{"compound": "Ta substituting for Al at the Σ3 (111)[1-10] symmetric tilt grain boundary in CsCl-type NiAl", "system": "areal solute density 7.04 atoms/nm²", "method": "r2SCAN", "shortest Ta-Ni distance [Å]": 2.63, "shortest Ta-Al distance [Å]": 2.99, "Bader charge of the Ta solute [e]": 1.29, "expansion normal to the boundary, relative to the clean one [Å]": 0.22}
{"compound": "pristine monoclinic HfO2(-111)", "system": "S atom (bonded to 2 C, and to Hf of the surface) of intact adsorbed thiophene, at a coverage of 0.76/nm²", "method": "r²SCAN on r²SCAN+rVV10 geometries", "Bader charge of S (ground state) [e]": 0.15, "Bader charge of S (with the core hole, counting its charge) [e]": -0.02, "adsorbate's gain of Bader electrons with the core hole (which overstates the charge transfer)": 0.16}
{"compound": "bare a-InGaZnO4", "system": "band of the Al-O stretch of O bonded to Al and two Zn (one mode per cell) at the reacting site after the step AlMe2* → AlMe* + Me* (earlier: AlMe3 monomer dissociates at its bond to Me), cell area 1.2 nm²", "method": "PBEsol", "remark": "one small patch, and a learned potential made the glass; the product may have lower forms", "mean length of the stretching bonds [Å]": 1.732}
{"compound": "uncovered Ru(10-10) substrate", "system": "recoil ejection of Ru from the surface, outermost Ru, 8-fold Ru-Ru bonded to the surface, knocked at 50° to the outward normal with a random open azimuth, 17.2 eV recoil, single trajectory, 0.92 nm² slab cell, 0 K", "method": "r²SCAN molecular dynamics", "kinetic energy of the Ru along the normal (at 14.08 fs) [eV]": 6.53, "kinetic energy of the Ru along the normal (at 29.16 fs) [eV]": 6.41, "kinetic energy of the Ru along the normal (at 42.95 fs) [eV]": 5.90, "kinetic energy of the Ru along the normal (at 58.91 fs) [eV]": 4.52, "kinetic energy of the Ru along the normal (at 77.38 fs) [eV]": 3.08, "kinetic energy of the Ru along the normal (at 100.45 fs) [eV]": 1.89}
{"compound": "the gas-phase ion-pair formation e⁻ + IrMe(CO)3 → IrMe(CO)2⁻ + CO⁺ + e⁻", "method": "CCSD(T)//ωB97X-D3(BJ)", "remark": "not checked against measurements", "thermochemical threshold energy at 0 K [eV]": 14.10}
{"compound": "In-Ga-Zn oxide (amorphous, 3:1:1 metal atomic ratio)", "system": "O atom (bonded to 2 In and 1 Ga; 3.75 Å from the defect) at an O vacancy (charge 0; the missing O was bonded to 2 In and 2 Zn; nearest metals Zn at 1.6 Å, Zn at 1.8 Å, In at 1.8 Å, In at 2.5 Å and Zn at 3.7 Å)", "method": "r2SCAN", "remark": "such values missed their lab check; a learned potential made the glass", "quadrupole coupling C_Q of ¹⁷O [MHz]": 4.74, "field-gradient asymmetry η": 0.57}
{"compound": "the reaction Al(CH3)2Cl* → Al(CH3)2* + Cl* on Al-terminated RuAl(100) precovered with 2.5 Me-amd per nm²", "system": "1.61 nm² cell, Me-amd: N,N'-dimethylacetamidinate", "method": "optB88-vdW//rev-vdW-DF2", "remark": "the same calculation in rev-vdW-DF2 missed its lab check on clean surfaces' barriers; the saddle has no imaginary mode on a rigid slab; the layer rearranges into a higher form than its reference, and a lower one may exist; any barrier to entering the layer is left out", "energy of the transition state relative to the gas-phase reactant [eV]": -1.17}
{"compound": "baddeleyite (ZrO2)", "system": "niobium-lanthanum pair (NbZr–LaZr), charge +1, spin 1/2, about C1 symmetry, nucleus: La with 7 O at 2.31 to 2.43 Å, part of the defect, 4.39 Å from the atom with the most spin", "method": "HSE06", "remark": "a lower, rearranged state exists", "net spin on the atom (in its Voronoi cell) [electrons]": 0.022, "net s spin on the atom (in its PAW sphere) [electrons]": 0.003, "net p spin on the atom (in its PAW sphere) [electrons]": 0.014, "net d spin on the atom (in its PAW sphere) [electrons]": 0.003, "net f spin on the atom (in its PAW sphere) [electrons]": 0.003}
{"compound": "α-cristobalite SiO2(101) slab with a surface concentration of 4.9 F atoms per nm²", "system": "etch step (*O)2SiF2 + F(g) → (*O)SiF3 + *O• (F• breaking the Si-O back bond, from the Si side; once the site has reacted with 1 HF), 1.63 nm² surface cell", "method": "ωB97M-V//r²SCAN+rVV10 with a CCSD(T) cluster correction", "remark": "not checked against measurements; a structure isn't fully relaxed", "adsorption energy before reaction (negative if bound) [eV]": 0.07}
{"compound": "In-Ga-Zn oxide (amorphous, 2:3:1 metal atomic ratio)", "system": "Ga atom (bonded to 4 O; 3.80 Å from the defect) at an O vacancy (charge 0; the missing O was bonded to 2 In and 2 Ga; nearest metals In at 1.9 Å, Ga at 1.9 Å, Ga at 2.4 Å, In at 2.4 Å and In at 3.6 Å)", "method": "LAK on r²SCAN geometries", "remark": "such values missed their lab check; a learned potential made the glass", "quadrupole coupling C_Q of ⁷¹Ga [MHz]": -30.2}
{"compound": "amorphous Ga-Zn oxide (Ga:Zn = 1:2)", "system": "O atom (bonded to 4 Zn at 1.94 to 2.08 Å), defect-free, quenched sample 3", "method": "LAK on r²SCAN geometries", "remark": "such values missed their lab check; a learned potential made the glass", "quadrupole coupling C_Q of ¹⁷O [MHz]": 2.21}
{"compound": "amorphous In-Zn oxide (In:Zn = 5:1)", "system": "O atom (neighbours In at 2.09 Å (which has 5 O), In at 2.10 Å (5 O), In at 2.27 Å (6 O), In at 2.34 Å (5 O); 2.43 Å from the defect) at an O vacancy holding one H (charge -1; as H on metal; the missing O was bonded to 4 In; nearest metals In at 2.0 Å, In at 2.2 Å, In at 2.3 Å, In at 2.4 Å and Zn at 3.3 Å)", "method": "r2SCAN", "remark": "such values missed their lab check; a learned potential made the glass; it may ionize in a larger cell; metals trap two of the electrons, and in HSE06 such forms are almost never as stable as charge +1", "quadrupole coupling C_Q of ¹⁷O [MHz]": 2.06, "field-gradient asymmetry η": 0.03}